DFT results

alpha-GaN, complex of Li replacing Ga and Fe replacing Ga, charge -1, spin 3, about Cs symmetry, nucleus: Fe with 4 N at 1.88 to 2.00 Å, part of the defect and with the most spin
functional: r²SCAN on HSE06 geometries
remark: transition-metal guests' couplings missed their lab check; a state with opposed spins is lower; not HSE06's ground state; the orbital term is left out, and may be large
⁵⁷Fe isotropic HFC constant: -8.41 MHz
anisotropic ⁵⁷Fe hyperfine coupling constant b (A∥ = a + 2b): -0.15 MHz